First-principles data

We ran r²SCAN on ScPdGa3 [Pm-3m, #221] and found that its bare Drude plasma energy is 4.45 eV, its lowest bulk plasmon energy is 14.63 eV, its solar-weighted absorptance of an optically thick sample is 42 %, its daylight transmittance of a 10 nm film is 22 % and its average interband contribution to Im(ε) in the 800–2500 nm range is 31.
When Mg4Au [I4/m, #87] is calculated with r²SCAN, the bare Drude plasma energy is 6.64 eV, the lowest bulk plasmon energy is 10.93 eV, the plasmonic FOM (−Re ε/Im ε) at 633 nm is 1.4, the solar-weighted absorptance of an optically thick sample is 17 %, the daylight transmittance of a 10 nm film is 19 % and the hyperbolic bandwidth is 0.00 eV.
When Hf2Ni [I4/mcm, #140] is calculated with r²SCAN, the bare Drude plasma energy is 2.12 eV, the minimum unscreened plasma energy over polarizations is 1.99 eV, the plasmonic FOM (−Re ε/Im ε) at 633 nm is 0.34, the solar-weighted absorptance of an optically thick sample is 35 %, the daylight transmittance of a 10 nm film is 23 % and the average interband contribution to Im(ε) in the 800–2500 nm range is 69.
When Pd4AuTe8 [R-3m, #166] is calculated with r²SCAN+rVV10, the bare Drude plasma energy is 3.65 eV, the lowest bulk plasmon energy is 16.72 eV, the plasmonic FOM (−Re ε/Im ε) at 633 nm is 0.53, the solar-weighted absorptance of an optically thick sample is 37 %, the daylight transmittance of a 10 nm film is 29 % and the hyperbolic bandwidth is 0.00 eV.
When Ti4NiRh [P4/mmm, #123] is calculated with r²SCAN, the bare Drude plasma energy is 3.87 eV, the minimum unscreened plasma energy over polarizations is 2.94 eV, the lowest bulk plasmon energy is 11.60 eV, the solar-weighted absorptance of an optically thick sample is 39 %, the daylight transmittance of a 10 nm film is 17 % and the hyperbolic bandwidth is 0.00 eV.
When MgTi2Pd9 [P4/mmm, #123] is calculated with r²SCAN, the bare Drude plasma energy is 3.55 eV, the minimum unscreened plasma energy over polarizations is 2.64 eV, the lowest bulk plasmon energy is 8.72 eV, the plasmonic FOM (−Re ε/Im ε) at 633 nm is 0.14, the solar-weighted absorptance of an optically thick sample is 38 % and the daylight transmittance of a 10 nm film is 14 %.
When Ca4RhGa [C2/c, #15] is calculated with r²SCAN, the bare Drude plasma energy is 2.15 eV, the minimum unscreened plasma energy over polarizations is 1.88 eV, the lowest bulk plasmon energy is 10.08 eV, the plasmonic FOM (−Re ε/Im ε) at 633 nm is 0.55, the solar-weighted absorptance of an optically thick sample is 40 % and the daylight transmittance of a 10 nm film is 39 %.
When La5S7 [C2/m, #12] is calculated with r²SCAN+rVV10, the bare Drude plasma energy is 1.86 eV, the minimum unscreened plasma energy over polarizations is 0.89 eV, the lowest bulk plasmon energy is 1.06 eV, the onset of interband transitions is 2.23 eV, the width Δ(ħω) of the transparency band above the plasmon is 1.17 eV and the solar-weighted absorptance of an optically thick sample is 79 %.